Sn2AgNi3Sb (Cm, No. 8), (0 1 0)-oriented surface, thickness t = 4.1 Å / r²SCAN / E_vac − E_F: 4.44 eV
Ti5Se4 (I4/m, No. 87), (0 0 1)-oriented surface, thickness t = 5.1 Å / r²SCAN / E_vac − E_F: 3.66 eV
Hf2Cu2GeSiBiSb (I212121) / PET-OMat-S (machine-learned potential) / VRH shear modulus G: 32.32 GPa / isotropic Young's modulus in the Voigt–Reuss–Hill (VRH) scheme: 86.95 GPa / maximum zone-centre phonon frequency ω_max of the modelled cell: 283.6 cm-1 / E_mix (ref. Hf2Cu2GeSiSb2 and Hf2Cu2GeSiBi2, both P-4m2): 4.864 meV/atom / Poisson's ratio (Hill): 0.345 / longitudinal acoustic velocity (polycrystalline average): 3.699 km/s
La2HfO5 (C2/c), Cl substituting for O (site 1 of 3), 2.5% Cl / TM / computed widest band gap in the vicinity of the Fermi level: 2.742 eV / computed HOMO-LUMO gap: 0.291 eV